SrAlSi (#187) by r²SCAN -> energy of formation -0.47 eV per atom
Na14F13 (Fm-3m) by r²SCAN -> energy of formation -2.76 eV per atom
KBO2 (R-3c) by r2SCAN+rVV10 -> energy of formation -2.50 eV per atom [measured: formation enthalpy -981.6 kJ/mol (298.15 K)]
Li₂CuAl (#225) by r²SCAN -> energy of formation -0.01 eV per atom
CsTh2S6 (Immm) by r2SCAN+rVV10 -> energy of formation -1.82 eV per atom
YbSbN₂ (#166) by GGA-PBE -> energy of formation -0.14 eV per atom
NiAs-type NiPb by r²SCAN -> energy of formation 0.07 eV per atom
LiCuZrS₃ (#36) by r2SCAN+rVV10 -> energy of formation -1.38 eV per atom
LaSi₂ (#191) by r²SCAN -> energy of formation -0.67 eV per atom [measured: LaSi2 (I41/amd): formation enthalpy -44.4 kcal/mol (298 K)]
BaCo₂P₂ (#139) by r2SCAN+rVV10 -> energy of formation -0.87 eV per atom
RbHTeO₃ (#2) by r²SCAN -> energy of formation -1.36 eV per atom
As₂S₃ (#33) by r2SCAN+rVV10 -> energy of formation -0.16 eV per atom [measured: As2S3 (phase not stated): formation enthalpy -20 kcal/mol, or -0.173 eV/atom (298 K)]
UPt4Ge12 (Im-3) by r²SCAN -> energy of formation -0.32 eV per atom
AlSCl (#31) by r2SCAN+rVV10 -> energy of formation -1.52 eV per atom
PtZnGe (P4/nmm) by r²SCAN -> energy of formation -0.35 eV per atom
BaRhPdPt₃ (#187) by r²SCAN -> energy of formation -0.45 eV per atom